First-principles data

With HSE06+SOC, we obtain for the Ga0.1875In0.8125Sb–Al0.25In0.75Sb heterointerface on Ga0.1875In0.8125Sb(110) a conduction band offset E_c(Al0.25In0.75Sb) − E_c(Ga0.1875In0.8125Sb) of 0.313 eV, a valence band offset E_v(Ga0.1875In0.8125Sb) − E_v(Al0.25In0.75Sb) of 0.105 eV, a calculated E_g(Ga0.1875In0.8125Sb) of 0.087 eV and a calculated E_g(Al0.25In0.75Sb) of 0.504 eV. Calculations on P2₁ HfZrO₄ (10-2)/P4/mmm TiAl (101) with r²SCAN+rVV10 (remark: this method missed its lab check) yield a bulk static ε_r of the film material along the surface normal of 20.7 and an optical dielectric constant of the film's bulk crystal along the film normal of 4.86. Calculations on Fm-3m ThSe (100)/Pnma NdScO₃ (101) with r²SCAN+rVV10 (remark: this method failed a lab check: work of separation) yield a separation work of 1.46 J m⁻². With r²SCAN with HSE06 band edges, we obtain for a crystalline MoN/a-HfSiO₄ gate stack, with 7 interfacial O atoms per nm² (remark: a learned potential made the glass; doubtful) a Φ_Bp of 2.995 eV. With r²SCAN+rVV10, we obtain for the Nb (110)/LaOCl (001) (matlockite type) interface an equilibrium interface separation d_eq of 2.04 angstrom. Calculations on TiN on CdTe(001) with r²SCAN with HSE06 band edges (remark: this method failed a lab check: a barrier's change between two contacts on one III–V crystal; this method failed a lab check: a barrier's change between two nitrides or other such compounds on Si or Ge) yield a Φ_Bn of 0.38 eV and a Φ_Bp of 0.86 eV. Calculations on Sb in place of Si at the interface of C49-TiSi2(131) on Si(111) (1.3×10¹⁴ per cm²) with HSE06 (remark: an idealized interface; the same calculation in r2SCAN failed its lab check) yield an electron Schottky barrier height of 0.69 eV and a p-type Schottky barrier height of 0.46 eV. Calculations on the Ba₀.₅Pb₀.₅Sn₀.₅Ti₀.₅O₃–LaScO₃ heterointerface on Ba₀.₅Pb₀.₅Sn₀.₅Ti₀.₅O₃(001) with a dielectric-dependent hybrid+SOC (remark: this method failed a lab check: barrier for electrons) yield a conduction band offset E_c(LaScO₃) − E_c(Ba₀.₅Pb₀.₅Sn₀.₅Ti₀.₅O₃) of 1.834 eV. Calculations on a LaIr₅ contact to CdTe (110) with r2SCAN yield an interfacial energy per unit area (γ_int) of -0.93 J m⁻². Calculations on a VRh contact to 4H-SiC (0001) with r²SCAN with HSE06 band edges (remark: this method failed its lab check) yield a Φ_Bn of 1.55 eV and a Φ_Bp of 1.59 eV. With r²SCAN+rVV10, we obtain for a ZrSe₃/PdSe₂ van der Waals heterostructure a binding energy E_b of 15.37 meV/Å², an interface spacing of 3.359 angstrom and an interface dipole of -0.067 eV. With r²SCAN+rVV10, we obtain for C2/m Al₂O₃ (100)/F-43m TiCoSb (100) a separation work of 0.90 J m⁻², a shortest nearest-neighbor distance across the interface of 1.97 angstrom and an interface dipole of -0.16 eV. With dielectric-dependent PBE0, we obtain for InAlAs₂ with an a-Al₀.₉Ga₀.₁O₁.₅ overlayer (remark: a learned potential made the glass; this method failed its lab check) a calculated E_g of the dielectric of 6.797 eV. With r2SCAN, we obtain for GaN with an a-P₀.₈Al₀.₂O₂.₃ overlayer (remark: a learned potential made the glass) a density ρ of the insulating film of 1.952 g cm⁻³ and a gate dielectric optical permittivity ε_opt of 1.972. With r²SCAN+rVV10 with HSE06 band edges, we obtain for P-4m2 Si₃Ge (112) [diamond structure (110)]/F-43m AlP (110) (remark: not checked against measurements) a valence band offset E_v(Si₃Ge) − E_v(AlP) of 1.43 eV and a conduction band offset E_c(Si₃Ge) − E_c(AlP) of -0.01 eV. Calculations on In in place of Si at the interface of TiSi(001) on Si(111) (1.95×10¹⁴ per cm²) with HSE06 (remark: a nearly equal site gives another shift; the contact is strongly strained; an idealized interface; the same calculation in r2SCAN failed its lab check) yield an interface segregation energy E_seg with respect to bulk Si of -1.03 eV, a ΔE_seg (TiSi bulk → interface) of -1.00 eV and a partition energy ΔE_part (TiSi − Si) of -0.04 eV. With r²SCAN+rVV10 with HSE06 band edges, we obtain for F-43m TiPtSn (110)/P2₁/m TiS₃ (001) a valence band offset E_v(TiPtSn) − E_v(TiS₃) of 0.19 eV and a conduction band offset E_c(TiPtSn) − E_c(TiS₃) of 0.31 eV. With r²SCAN+rVV10 with HSE06 band edges, we obtain for P21/c SrNb2O6(010) on F-43m BP(110) a valence band offset E_v(SrNb₂O₆) − E_v(BP) of -3.34 eV and a conduction band offset E_c(SrNb₂O₆) − E_c(BP) of -0.78 eV. With r2SCAN, we obtain for amorphous SiO₂/predominantly crystalline HfO₂ with an oxide layer of 50% tin and 50% strontium (remark: a learned potential made the glass) a threshold voltage shift ΔV_th of -0.624 V, an additional thickness of 2.588 angstrom and a relative energy per cation (crystalline oxide = 0) of -0.274 eV. Calculations on R-3m Bi (0001)/R3m BaTiO₃ (11-20) with r²SCAN+rVV10 yield a shortest nearest-neighbor distance across the interface of 3.07 angstrom and an interface dipole of 0.30 eV. With r²SCAN+rVV10 with HSE06 band edges, we obtain for the Li (110)/BaO-ended BaZrO₃ (001) (cubic perovskite type) interface a Φ_Bn of 0.70 eV. Calculations on F-43m BeTe(110) on F-43m CuBr(110) with r²SCAN+rVV10 yield a separation work of 0.79 J m⁻², a distance between the closest film and substrate atoms of 2.31 angstrom and an interface dipole of 0.17 eV. With HSE06, we obtain for F-43m GaAs (110)/F-43m ZnSe (110) a valence band offset E_v(GaAs) − E_v(ZnSe) of 1.02 eV. In experiments on the interface of GaAs with ZnSe, the valence band offset is 0.96 eV (in size, (110) face, ZnSe grown on GaAs (110) at 300 C, XPS). With r2SCAN, we obtain for Y3Ta on amorphous HfO2 (remark: a learned potential made the glass) a work function of the metal surface exposed by separating the interface of 3.025 eV.